r²SCAN on r²SCAN+rVV10 geometries run on a-ZrSiO4, reaction Zr-O + H2O → Zr-OH + H-O of one molecule with one Zr-O bond, at one 2.02 Å bond picked for a low product, with the attacked Zr bonded to 6 O, and the leaving O to 3 Zr at angles of 92° and 159° to the bond (remark: the same calculation in r2SCAN+rVV10 missed its lab check on reaction energies; a learned potential made the glass; other bonds change too; the search is unsure in glasses with a metal; the attacked bond doesn't fully break) finished: reaction energy relative to the gas-phase molecule and the pristine glass (negative = exothermic) = -1.30 eV
r²SCAN+rVV10//rev-vdW-DF2 run on chlorine transfer from adsorbed SiCl3F to the Si-terminated (10-11) surface of hexagonal MoSi2 to form adsorbed SiCl2F (remark: not checked against measurements) finished: ΔrE for separately adsorbed species = -0.91 eV
r²SCAN+rVV10 run on clean Cu(111), reaction Zr(NMe2)4 → Zr(NMe2)3* + NMe2* (Zr(NMe2)4 = tetrakis(dimethylamido)zirconium) at a full inhibitor layer of acetic acid (bound by AcOH → C2H3O2* + ½ H2; 6.7 per nm²), less one molecule per cell,, 1.48 nm² surface unit cell (remark: not checked against measurements; the inhibitors move aside, over an unknown barrier) finished: reaction energy from the separated reactants to the adsorbed products = -1.30 eV
optB88-vdW//r²SCAN+rVV10 run on clean W(110), reaction SiMe2Cl2 → SiC2H6* + Cl* + Cl* (SiMe2Cl2 = dichlorodimethylsilane), 1.13 nm² surface unit cell (remark: not checked against measurements) finished: reaction energy before product desorption, relative to the separated reactants, with the surface annealed = -3.02 eV
r²SCAN+rVV10//rev-vdW-DF2 run on the reaction BHOC(CF3)(CHC(CF3)(O))* → hfac* + BH* on Ir(111), hfac: hexafluoroacetylacetonate (remark: not checked against measurements) finished: ΔrE for separately adsorbed species = 0.02 eV
ωB97M-V//r²SCAN+rVV10 run on amorphous Si3N4 surface with 4.3 NH2 nm⁻² and 4.3 NH nm⁻², reaction [C4H8O]* + Mo(PhEt)2 → [C4H8O]Mo(PhEt)* + PhEt (Mo(PhEt)2 = bis(ethylbenzene)molybdenum) at a full inhibitor layer of butanal (bound by butanal → C4H8O*; 0.9 per nm²), 1.16 nm² surface unit cell (remark: not checked against measurements; its edge-sharing tetrahedra may be unusually reactive; one patch of a glass that a learned potential made; the slab has a lower form) finished: reaction energy from the separated reactants to the adsorbed products = -0.04 eV, reaction energy between isolated reactants and isolated products = 0.96 eV
r²SCAN+rVV10//rev-vdW-DF2 run on breakdown of CH3N(CH)CH already adsorbed on molybdenum (110) into CH3NCH* and CH* (remark: not checked against measurements) finished: ΔrE for separately adsorbed species = -1.81 eV
r²SCAN+rVV10//rev-vdW-DF2 run on the reaction star-C4* → CCC* + C* on Al-terminated Al3Ti(110), star-C4: three bare carbon atoms around a fourth (remark: not checked against measurements) finished: ΔrE for separately adsorbed species = -1.28 eV
r²SCAN+rVV10//rev-vdW-DF2 run on the reaction CH3C(C)C* → CH3CC* + C* on Ru(0001) (remark: not checked against measurements) finished: ΔrE for separately adsorbed species = -0.40 eV
optB88-vdW//rev-vdW-DF2 run on reaction Al(CH3)* + H* → Al* + CH4* on Al-terminated γ-TiAl(110) (remark: this method puts whole depositions too far uphill) finished: ΔrE for separately adsorbed species = 0.96 eV
RPBE//r²SCAN+rVV10 run on otherwise clean Si(001)-(2×1) surface, reaction SiH2* → SiH* + H* (decomposition of an adsorbed fragment; the group's H moves to a surface Si atom that is two bonds from its site) bridging the two atoms of one dimer (Si and Si), surface cell area 2.36 nm² (remark: not checked against measurements; the path was followed in a higher electronic state) finished: energy of the products relative to the reactants = 0.20 eV
rev-vdW-DF2 run on CH3NCH* dissociation to CH3NC* + H* on Ni-terminated δ-Ni2Si(100) (cell axes ordered b < a < c) (remark: not checked against measurements) finished: ΔrE for separately adsorbed species = 0.29 eV
rev-vdW-DF2 run on loss of one H atom from adsorbed AlH(CH3)2Cl to the surface, forming Al(CH3)2Cl* and H*, on Al-terminated RuAl(100) (remark: this method puts whole depositions too far uphill) finished: ΔrE for separately adsorbed species = 0.33 eV
r²SCAN+rVV10 run on a-SiO2 with OH:Si = 1:6 (Si36O75H6 cell), reaction Si-OH + NH3 → Si-NH2 + H2O of one molecule with one Si-OH bond, lowest value found among bonds of this type (remark: this method missed its lab check on reaction energies; the glass is a bond-switching model) finished: reaction energy E_rxn (w.r.t. the isolated molecule and bare glass, by-product outgassed, negative if downhill) = 0.41 eV
ωB97M-V//r²SCAN+rVV10 run on methyl-functionalized amorphous SiO2 (model of SiOCH) with 2.8 Si-CH3/nm² and 1.4 OH/nm², reaction O-H* + Ru(EtCp)(dmpd) → O-Ru(EtCp)* + Hdmpd (Ru(EtCp)(dmpd) = (2,4-dimethylpentadienyl)(ethylcyclopentadienyl)ruthenium), 1.45 nm² surface unit cell (remark: not checked against measurements; one patch of a glass that a learned potential made; the slab may have a lower form) finished: reaction energy from the separated reactants to the adsorbed products = -0.62 eV, reaction energy between isolated reactants and isolated products = 1.09 eV, by-product desorption energy = 1.71 eV
RPBE//rev-vdW-DF2 run on *SiHF2 → *SiHF + *F over Rh(211) (remark: not checked against measurements) finished: ΔrE for separately adsorbed species = 0.14 eV
optB88-vdW//rev-vdW-DF2 run on CH3C(O)NCH2 + O → CH3C(O)NCH + OH reaction with all species adsorbed on Ni(111) (remark: not checked against measurements) finished: ΔrE for separately adsorbed species = 0.34 eV
HSE06-D3(BJ)//r²SCAN+rVV10 run on OH-terminated amorphous TiO2 (4.1 OH nm⁻²), reaction O-H* + MoOCl4 → O-MoOCl3* + HCl, 1.46 nm² surface unit cell (remark: not checked against measurements; one patch of a glass that a learned potential made) finished: reaction energy from the separated reactants to the adsorbed products = -1.39 eV, reaction energy between isolated reactants and isolated products = -0.99 eV, by-product desorption energy = 0.41 eV
RPBE//rev-vdW-DF2 run on CNH2* ⟶ CNH* + H* at the Si-terminated (011) facet of PtSi (lattice constants b < a < c) (remark: not checked against measurements; the surface itself rearranges) finished: ΔrE for separately adsorbed species = -0.08 eV
rev-vdW-DF2 run on elementary step CH2CH* → CH2* + CH* on TiN(100) with mixed N/Ti termination (remark: not checked against measurements) finished: ΔrE for separately adsorbed species = 1.62 eV
ωB97M-V//r²SCAN+rVV10 run on hydroxylated monoclinic ZrO2(-111), with 4.5 bridging OH per nm², reaction HfCpCl3 → Hf(C5H5)Cl2* + Cl* (HfCpCl3 = trichloro(cyclopentadienyl)hafnium), 1.33 nm² cell (remark: not checked against measurements) finished: reaction energy from the separated reactants to the adsorbed products = -3.46 eV
RPBE//rev-vdW-DF2 run on loss of one Cl atom from adsorbed AlBrCl2 to the surface, forming AlBrCl* and Cl*, on Al-terminated Al3Ta(110) (remark: this method puts whole depositions too far uphill) finished: ΔrE for separately adsorbed species = 0.36 eV
HSE06-D3(BJ)//r²SCAN+rVV10 run on H-passivated Si(111), reaction H* + H* → H2(g) (recombinative desorption) at two neighbouring top atoms (Si-H and Ge-H), surface cell area 1.15 nm² (remark: not checked against measurements) finished: ΔE_rxn (separated products) = 2.07 eV, ΔE_rxn (adsorbed products, before desorption) = 2.01 eV, product desorption energy = 0.07 eV
rev-vdW-DF2 run on the reaction SiCl3I* → SiCl3* + I* on Ru/Si-terminated CsCl-type RuSi(110) (remark: not checked against measurements) finished: ΔrE for separately adsorbed species = -1.75 eV
RPBE//r²SCAN+rVV10 run on H-passivated Ge(110), reaction BH3(g) + H* → BH2* + H2(g) (exchange with a surface group; the two bonds swap partners) at a surface Ge atom, surface cell area 1.36 nm² (remark: not checked against measurements) finished: energy of the separated products relative to the separated reactants = -0.08 eV
optB88-vdW//rev-vdW-DF2 run on SiHN(CH3)2* ⟶ SiN(CH3)2* + H* at the Si-terminated (011) facet of IrSi (lattice constants b < a < c) (remark: not checked against measurements) finished: ΔrE for separately adsorbed species = 0.48 eV
optB88-vdW//rev-vdW-DF2 run on Ta(NH)Cl3* → Ta(HCl)NCl2* on the N-terminated ε-TaN(10-11) surface (remark: this method puts whole depositions too far uphill) finished: ΔrE for separately adsorbed species = 1.65 eV
rev-vdW-DF2//r²SCAN+rVV10 run on H-covered Si(001)-2×1, with one Ga atom in the nearest like top site that isn't bonded to the site, reaction H* + H* → H2(g) (recombinative desorption) at the two atoms of one dimer (Si-H and Si-H), no H on Ga, 2.36 nm² cell (remark: not checked against measurements) finished: ΔE_rxn (separated products) = 1.91 eV, ΔE_rxn (adsorbed products, before desorption) = 1.85 eV, product desorption energy = 0.06 eV
r²SCAN+rVV10//rev-vdW-DF2 run on elementary step HCO* → CH* + O* at the Al/Ir-terminated (110) surface of IrAl (remark: not checked against measurements) finished: ΔrE for separately adsorbed species = -0.04 eV
RPBE//rev-vdW-DF2 run on surface decomposition of SiHI* to SiI* + H* on the Si termination of TiSi2(111) in the C54 phase (remark: not checked against measurements) finished: ΔrE for separately adsorbed species = 0.17 eV
r²SCAN+rVV10//rev-vdW-DF2 run on Al–Cp bond cleavage in adsorbed Al(CH3CH(CH2)CH3)(Cp) that leaves both Al(CH3CH(CH2)CH3) and Cp bound to Al/Sc-terminated Al3Sc(111) (remark: this method puts whole depositions too far uphill) finished: ΔrE for separately adsorbed species = -1.02 eV
ωB97M-V//r²SCAN+rVV10 run on OH-terminated amorphous HfO2 (6.7 OH nm⁻²), reaction O-H* + HfCp(NMe2)3 → O-Hf(C5H5)(NMe2)2* + HNMe2 (HfCp(NMe2)3 = (cyclopentadienyl)tris(dimethylamido)hafnium) at a full inhibitor layer of trichloro(propyl)silane (bound by Si(nPr)Cl3 + H* → SiC3H7Cl2* + HCl; 2.5 per nm²), less one molecule per cell,, 1.19 nm² surface unit cell (remark: not checked against measurements; a surface atom is drawn up, over an unknown barrier; one patch of a glass that a learned potential made) finished: reaction energy from the separated reactants to the adsorbed products = -0.77 eV, reaction energy between isolated reactants and isolated products = -0.11 eV